Calculated properties

Within DFT-PBE, LuAuGe (space group P63mc) (remark: doubtful) is found to have a density of states within about 0.2 eV of the Fermi level of 0.150 states/eV per atom.